| Crystal | Space group | System | Functional | Remark | Result |
|---|---|---|---|---|---|
| ordered Mg0.5Cd0.25Zn0.25Te | Amm2 | - | WC | - | computed maximum gap around the Fermi energy 1.259 eV; computed gap between the highest occupied and lowest unoccupied levels 1.259 eV |
| A15 Mo3Al | Pm-3n | Bi substituting for Mo, 8.33% Bi | r2SCAN meta-GGA | - | a-axis length 5.020 Å; average distance from the dopant site to its 14 nearest neighbors 2.977 Å; volumetric strain based on volume per atom 4.530 % |
| ordered Cd0.6Zn0.4Se0.4Te0.6(100) slab | Imm2 | 8.7-Å-thick slab | DFT-LDA | doubtful: it includes the strain energy of another functional's geometry | surface energy σ 0.3 J/m^2 |
| lanthanum diarsenide(010) slab | P2_1/c | 13.7-Å-thick slab | MGGAC | - | computed energy gap 0.0 eV |
| potassium hexafluorobromate(11-20) slab | R-3m | 7.7-Å-thick slab | optPBE-vdW | - | EA 4.3 eV |
| CaZnSn | F-43m | neutral calcium antisite on the tin site, 24-atom supercell | r2SCAN meta-GGA | - | average nearest-neighbor outward relaxation at the defect site 0.041 Å; largest displacement magnitude among host-lattice atoms 0.097 Å |
| BaN3Cl(010) slab | P2_1/m | 4.4-Å-thick slab | PBEsol+D3 | - | ionisation energy 6.5 eV |
| Ca2ScAgTe4 | P2/m | - | SCAN+rVV10 | - | computed maximum gap around the Fermi energy 0.398 eV; computed gap between the highest occupied and lowest unoccupied levels 0.398 eV |